bare In0.5Ga0.5As (110) substrate, surface As atom (bonded to 2 Ga and In, and to Ga of the adsorbate; 0.4 Å below the adsorbate-free surface's top heavy atom) beside reacted GaMe3 (split into C2H6Ga (on As) and CH3 (on Ga)), surface concentration Γ = 0.69 nm⁻² | r²SCAN ΔSCF on r²SCAN+rVV10 geometries (remark: its lab check passed, but had no case like this; the alloy is an ordered stand-in; other products may be lower) | XPS chemical shift of As 3d5/2 from the substrate component 0.20 eV | initial-state contribution to the substrate-referenced arsenic 3d5/2 binding-energy shift 0.02 eV | screening component of the substrate-referenced arsenic 3d5/2 binding-energy shift 0.18 eV